formula; symmetry; system; theory; result
Pb₂BeSnTe₄; P2/m; -; HSE; computed band gap 0.0 eV
Ge₂H₆O₂S; Cmcm; -1.5% [010] uniaxial strain; G0W0+BSE; "binding energy E_bind of the lowest momentum-direct exciton 1.153 eV; lowest optically allowed excitonic transition energy 4.596 eV; refractive index at λ = 589 nm from the Bethe–Salpeter equation 1.779"
CdGa₄Sb₄S; R3m; +0.8% [112̄0] uniaxial strain; HSE; computed band gap 0.7 eV
PdCu₂Li₂; R3̄m; -; HSE03; V/N 13 Å^3/atom